First-principles data

compound	system	functional	remark	change in the ferromagnetic slab's spin moment on coating [μB per molecule]
adsorbate-free Co(0001) surface	ordered monolayer of the thiol C12H23F3S (R-SH → RS* + ½ H2, R = 12,12,12-trifluorododecyl), 3.17 molecules per nm², 1 per cell	rev-vdW-DF2	not checked against measurements; uncertain by about 0.2 μB	-0.8